DFT results

According to r2SCAN+D3(BJ), hexagonal BiSeI [P63mc, No. 186] has a reciprocal of the direction-averaged inverse hole effective mass of 1.163 m0.

At the r²SCAN level, KNaAg2Se2 [P-3m1] shows a reciprocal of the direction-averaged inverse hole effective mass of 0.148 m0.

According to PBEsol, Zn4Sb2IBr [I-4] has a reciprocal of the direction-averaged inverse hole effective mass of 0.582 m0, a shear modulus (VRH average) of 13.46 GPa, a Hill Young's modulus E_H of 35.66 GPa, a C11 of 43.26 GPa and a C12 of 30.36 GPa.

According to r²SCAN, ScAlPAs [Cm] has a reciprocal of the direction-averaged inverse hole effective mass of 1.238 m0.